[the study of adsorption in BEEF-vdW (on RPBE's structures)] (130) CuHfIr surface (#63): spread of the adsorption energy of H over BEEF-vdW's ensemble = 0.09 eV